Computed values

* clean a-HfO2, etch step *HfBr2 + HBr(g) → *HfBr2-Br + H (on 1 O) (HBr splitting its H-Br bond; once the site has reacted with 2 HBr), 1.19 nm² supercell: r2SCAN+rVV10 (remark: not checked against measurements; one patch of a glass that a learned potential made) adsorption energy of the unreacted molecule (negative = exothermic) -0.55 eV
* SiBr2Cl adsorbed on Si-terminated Mo5Si3(110): optB88-vdW//rev-vdW-DF2 (remark: the same calculation in rev-vdW-DF2 missed its lab check) formation energy relative to HCl(g), SiH4(g), HBr(g) and H2(g) -3.69 eV
* Ca/Ti co-substituted wurtzite AlN with cation-site fractions of 8.33% Ca and 8.33% Ti, (0001) layer biaxially strained by -2%, one quasi-random Al40Ca4Ti4N48 structure, one polar domain: DFT (LDA) (remark: not checked against measurements) elastic tensor component C11 355 GPa, elastic tensor component C12 166 GPa, elastic tensor component C13 128 GPa, elastic tensor component C33 335 GPa, elastic tensor component C44 87 GPa
* heavily gallium-doped 4H-SiC (P6_3mc) with 1.56% silicon-site substitution (7.6×10²⁰ cm⁻³), uncharged dopants in a regular array, each on a hexagonal site next to 4 carbon atoms, r2SCAN lattice as before doping, 3m symmetry at the dopant, SOC ignored: LAK on r2SCAN geometries (remark: not checked against measurements; another form is close in energy, and other methods may prefer it) number of mobile holes per impurity atom 1
* amorphous In-Ga-Zn oxide (In:Ga:Zn = 2:1:2), In atom (neighbours O at 2.03, 2.05, 2.12, 2.23 and 2.43 Å; nearest metal Zn at 3.15 Å; 2.76 Å from the defect) at interstitial H (charge +1; as a hydroxyl; nearest metals Zn at 2.4 Å, Zn at 2.5 Å, In at 2.8 Å, Ga at 3.0 Å and In at 3.1 Å): HSE06 ΔSCF on r2SCAN geometries (remark: not checked against measurements; a learned potential made the glass; without the cell's charged background, about 0.2 eV higher per unit of positive charge) In 3d XPS binding energy shift vs. the mean over In atoms in the defect-free film 0.43 eV
* a-InGaZnO (In:Ga:Zn = 3:1:2), O atom (neighbours In at 2.06 Å (which has 5 O), In at 2.07 Å (4 O), In at 2.19 Å (6 O); 2.23 Å from the defect) at an O vacancy (charge +1; the missing O was bonded to 2 In and 1 Ga; nearest metals Ga at 1.7 Å, In at 2.1 Å, In at 2.4 Å, Ga at 3.4 Å and Zn at 3.5 Å): HSE06 on r2SCAN geometries (remark: not checked against measurements; a learned potential made the glass; this form is never the stable one in HSE06) A_iso(¹⁷O) -46.2 MHz, smallest-magnitude ¹⁷O A-tensor principal component -35.2 MHz, principal value of A(¹⁷O) with the second-largest magnitude -35.6 MHz, largest-magnitude principal value of the ¹⁷O hyperfine tensor -67.9 MHz
* Si(100)-(2×1) with Cl-saturated dimers (1 Cl on each dimer Si), recoil ejection of Cl from the surface, kick 50° from the outward normal at a random open azimuth to the Cl atom, which has 1 Cl-Si bond to the surface and is outermost, 1.18 nm² cell at 0 K: RPBE on r2SCAN geometries (remark: the same calculation in r2SCAN missed its lab check on differences between elements' cohesive energies) unrelaxed binding energy of Cl (cost of removal as a neutral atom, all atoms fixed) 3.78 eV
* gas-phase reaction cyclo[C(C(CH3)2)CHCHC(CH2)CHCH] → cyclo[C(C(CH2)(CH3))CHCHC(CH2)CHCH] + H: optB88-vdW//PBE0-D3(BJ) reaction enthalpy at 298 K 281.2 kJ/mol
* Hf0.5Zr0.5O2 (polar orthorhombic Pca2₁) doped with Sc on 6.25% of the cation sublattice and charge-balanced by vacancies on 1.56% of O sites, film orientation (111), -3% biaxial strain, Hf15Zr15Sc2O63 simulation cell, one quasi-random structure: DFT-PBEsol (remark: not checked against measurements) mean static dielectric constant at fixed strain 23.1, film k value (static, out-of-plane, fixed strain) 24.2, average ion-clamped dielectric constant ε∞ 5.30, κ along the long axis a (static, fixed strain) 19.7, εb at fixed strain (static) 23.8, εcc(0) at fixed strain, c being the polar axis 25.7
* Si0.5Ge0.5(100), with OH on each dimer's Si and H on its Ge, on alternate sides of the row, N atom (in C6H18HfN3; bonded to 2 C and Hf; one of 3 alike) of the adsorbed product of the step O-H* + Hf(NMe2)4 → O-Hf(NMe2)3* + HNMe2, coverage 0.82 per nm²: r2SCAN on r2SCAN+rVV10 geometries (remark: one random arrangement of the alloy; the product may have lower forms) N Bader charge (ground state) -1.32 e, Bader atomic charge q(N) in the core-hole final state, hole charge counted -1.20 e, number of electrons gained by the adsorbate on core-hole formation from Bader analysis, which overestimates the charge transfer 0.11, spread of initial-state N 1s binding-energy shifts over like sites (maximum minus minimum) 0.07 eV
* NiLa (space group #63), at the r2SCAN equilibrium geometry, lattice constants ordered a < c < b: r2SCAN+SOC + Boltzmann transport with a constant relaxation time (remark: the same calculation in r2SCAN missed its lab check on Hall coefficients for a constant mean free path; so anisotropic that a polycrystal's value can lie far from the mean) ordinary Hall coefficient for B ∥ a and ωcτ ≪ 1 at 295 K (RH < 0 for electrons) -1.77 ×10⁻¹⁰ m³/C, low-field Hall coefficient R0 for H ∥ b at T = 295 K -0.218 ×10⁻¹⁰ m³/C, low-field ordinary Hall coeff. (295 K, B ∥ c, n-type negative) -1.06 ×10⁻¹⁰ m³/C, direction-averaged ordinary low-field Hall coefficient RH at 295 K (negative for electrons) -1.02 ×10⁻¹⁰ m³/C
* surface reaction Al(CH3CH(CH2)CH3)3Cl(ads) → Al(CH3CH(CH2)CH3)3(ads) + Cl(ads) on RhAl(110) with mixed Al/Rh termination: harmonic transition-state theory on rev-vdW-DF2 (remark: this method missed its lab check on barriers; the barrier may be too low, as DFT didn't follow the whole path) log10 of the rate constant of the forward reaction in s⁻¹ at 200 °C 8.6, log10 of the rate constant of the forward reaction in s⁻¹ at 300 °C 9.4, log10 of the rate constant of the forward reaction in s⁻¹ at 400 °C 10.0, log10 of the reverse rate constant in s⁻¹ at 300 °C, per site at unit coverages 6.0
* gas-phase reaction Ta(SiH3)F4 → Ta(SiH3)F3 + F: a collision-limit estimate on CCSD(T)//PBE0-D3(BJ) (remark: not checked against measurements) log₁₀ of the upper-bound high-pressure-limit rate coefficient in s⁻¹ at 200 °C -46.4, log₁₀ of the upper-bound high-pressure-limit rate coefficient in s⁻¹ at 300 °C -35.1, log₁₀ of the upper-bound high-pressure-limit rate coefficient in s⁻¹ at 400 °C -27.2
* α-cristobalite SiO2(101) with 4.9 single silanols per nm², C atom (in C2H6InO3; bonded to 3 H and O) of the adsorbed product of the step O-InMe2* + O3 → O-InMe(OOOMe)* (earlier: InMe3 binds at O-H and loses Me as CH4), coverage 0.61 per nm²: HSE06 ΔSCF on r2SCAN+rVV10 geometries (remark: not checked against measurements; the product may have lower forms) C 1s core-level shift relative to C bonded to 3 H and In in gas-phase InMe3 2.75 eV
* a-Al2O3/a-InGa3Zn2O8 stack, O atom (bonded to 3 Al at 1.79 to 1.86 Å; 1.2 Å into the amorphous Al2O3 from the interface) in a stack: PBEsol ΔSCF on HSE06 geometries (remark: atoms' shifts narrowly missed their lab check; one small model of the interface; includes this model's interface dipole) EB − ⟨EB⟩ for O 1s (average taken inside the amorphous InGa3Zn2O8) 0.44 eV, ΔEB(O 1s, initial state) relative to the amorphous InGa3Zn2O8 interior mean -0.63 eV, final-state term of ΔEB(O 1s) relative to the mean line inside the a-InGa3Zn2O8 1.07 eV
* amorphous In-Ga-Zn oxide (In:Ga:Zn = 1:1:2), Zn atom (bonded to 4 O; 2.56 Å from the defect) at an O vacancy holding two H (charge +2; as one H on metal and a hydroxyl; the missing O was bonded to 1 In, 1 Ga and 2 Zn; nearest metals In at 2.0 Å, Zn at 2.2 Å, Zn at 2.4 Å, Ga at 2.6 Å and Zn at 3.5 Å): HSE06 on r2SCAN geometries (remark: such values missed their lab check; a learned potential made the glass; includes a lasting rearrangement of the glass) ⁶⁷Zn NQCC (C_Q) -20.4 MHz
* 4H-silicon carbide, Cr dopant on a Si site, ground-state structure at each charge state q: DFT-HSE06 (remark: not checked against measurements) lowest principal value of the defect elastic dipole, q = -1, Fermi energy at the valence-band maximum (expansion positive) 4.9 eV, intermediate principal value of the elastic dipole tensor (positive = expansive) for charge state -1, Fermi level at the VBM 7.0 eV, maximum eigenvalue of the elastic dipole tensor Pij for q = -1 and EF = E_VBM (positive = expansive) 10.3 eV
* reduced-density amorphous InGaZnO4 (ρ = 5.53 g cm⁻³), O atom (neighbours Ga at 1.89 Å (which has 4 O), Zn at 1.99 Å (4 O), Ga at 2.10 Å (4 O), In at 2.25 Å (5 O); 2.25 Å from the defect) at an O vacancy (charge +1; the missing O was bonded to 1 In, 1 Ga and 2 Zn; nearest metals Ga at 1.8 Å, Zn at 2.0 Å, In at 2.3 Å, Zn at 2.6 Å and Ga at 3.5 Å): HSE06 on r2SCAN geometries (remark: a learned potential made the glass; this form is never the stable one in HSE06) s-like net spin within the atom's PAW radius 0.008 electrons, spin-up minus spin-down p occupancy of the atom's PAW sphere 0.038 electrons
* Cl at a Σ = 13 (431)[-111] symmetric tilt GB in body-centred cubic Mo, one segregated atom for every 1.01 nm² of boundary: DFT-PBEsol (remark: the same calculation in r2SCAN missed its lab check) E_seg,min (from a bulk Mo substitutional site, negative if bound) -1.50 eV
* a-InGaZnO (In:Ga:Zn = 3:1:1), O atom (bonded to 2 In, 1 Ga and 1 Zn; 3.27 Å from the defect) at interstitial H (charge +1; as a hydroxyl; nearest metals Ga at 2.6 Å, In at 2.6 Å, In at 2.6 Å, In at 3.0 Å and Zn at 3.2 Å): DFT-r2SCAN (remark: not checked against measurements; a learned potential made the glass; without the cell's charged background, about 0.2 eV higher per unit of positive charge; with the core hole its sign may differ) initial-state oxygen 1s core-electron binding energy minus its mean value in the film without defects 0.49 eV, initial-state contribution to the O 1s binding energy shift, referenced to the same atom with no defect present 0.03 eV
* surface reaction cyclo[CCHCHCHCH](ads) → cyclo[CCCHCHCH](ads) + H(ads) on CoSi(100) with mixed Co/Si termination: rev-vdW-DF2 (remark: not checked against measurements) ΔE_rxn (species adsorbed separately) 0.58 eV
* gaseous BHMeCl, name: chloro(methyl)borane: ωB97M-V//ωB97X-D3(BJ) ionization energy without geometry relaxation 11.03 eV, IE_ad 10.65 eV
* gaseous NHF, name: fluorohydridonitrogen: ωB97X-D3(BJ) E_ZPE 0.367 eV
* a free-standing (101) film of 8 cation layers cut from polar orthorhombic (Pca21) ZrO2, polar axis c, with 1 × (OH⁻ added on the positive face and H⁺ added on the negative face) per 37 Å² cell: r2SCAN+rVV10 (remark: not checked against measurements) distance between cation planes 1 and 2, counting from the positively polarised side 1.660 Å, distance between cation planes 2 and 3, counting from the positively polarised side 1.848 Å, distance between cation planes 3 and 4, counting from the positively polarised side 1.832 Å, distance between cation planes 4 and 5, counting from the positively polarised side 1.837 Å, distance between cation planes 5 and 6, counting from the positively polarised side 1.798 Å, distance between cation planes 6 and 7, counting from the positively polarised side 1.923 Å
* wet-etch step in which aqueous OH⁻ cleaves the Ge-H bond of the Ge cluster model GeH(GeH3)2-H, 6 more waters included explicitly, 1 mol dm⁻³ etchant, proceeds directly with no adduct: ωB97M-V/SMD//B3LYP-D4 (remark: this method missed its lab check; ωB97M-V's barriers for Ge and SiGe are far above those from measured etch rates) free energy of activation ΔG_act (25 °C, max. rise from reactants or any prior minimum) 117.0 kJ/mol, log10 of the reaction rate per bond in 1/s from the Eyring equation at 25 °C with 1 M etchant -7.7, log10 k_Eyring (second order, per bond, k in L mol⁻¹ s⁻¹, dilute limit, 25 °C) -7.7
* Tl4Ba (space group #12), r2SCAN-relaxed structure, b < c < a: LAK + Boltzmann transport with a constant relaxation time (remark: the same calculation in r2SCAN missed its lab check on Hall coefficients for a constant mean free path) direction-averaged ordinary low-field Hall coefficient RH at 295 K (negative for electrons) 1.71 ×10⁻¹⁰ m³/C
* ruthenium monosilicide (space group #221), Ru vacancy: PBEsol + dilute-defect thermodynamics (remark: not checked against measurements) low-temperature effective formation energy at exact stoichiometry 0.78 eV
* bare tungsten(110), inhibitor layer of butanal (bound by butanal → C4H7O* + ½ H2), surface cell area 1.48 nm²: rev-vdW-DF2//r2SCAN+rVV10 (remark: r2SCAN+rVV10 missed its lab check on layers' densities and losses) saturation coverage, until sites run out or further molecules gain over 2.0 eV less than the first 4.0 molecules per nm²
* reaction Al(CH3CH(CH2)CH3)2(acac)* → Al(CH3CH(CH2)CH3)(acac)* + CH3CH(CH2)CH3* on Al-terminated RuAl(100), acac: acetylacetonate: optB88-vdW//rev-vdW-DF2 (remark: the same calculation in rev-vdW-DF2 missed its lab check) intrinsic activation energy of the surface step, from the adsorbed reactant 0.82 eV, ETS − E(gas-phase reactant) -2.31 eV
* a-InGaZnO (In:Ga:Zn = 5:1:3), O atom (bonded to 2 In, 1 Ga and 1 Zn; 3.86 Å from the defect) at an O vacancy (charge +2; the missing O was bonded to 4 In; nearest metals In at 2.2 Å, In at 2.4 Å, In at 2.4 Å, In at 2.4 Å and Zn at 3.6 Å): LAK on r2SCAN geometries (remark: such values missed their lab check; a learned potential made the glass) ¹⁷O quadrupolar coupling constant C_Q -2.45 MHz
* reaction Cu(Cp)* → Cu(cyclo[CCHCHCHCH])* + H* on Al-terminated θ-CuAl2(001): r2SCAN+rVV10//rev-vdW-DF2 (remark: this method puts whole depositions too far uphill) ΔE_rxn (species adsorbed separately) 0.11 eV
* V_O with 2 N substituting for 2 adjacent O, near the amorphous Al2O3/amorphous InGaZnO4 interface, distance from interface 1 into the amorphous InGaZnO4: 2.4 Å: DFT-HSE06 (remark: one site in one model; the defect moves or rebonds away from this site; this method missed its lab check) a_iso (14N, atom with the most spin, q = +1) 32.8 MHz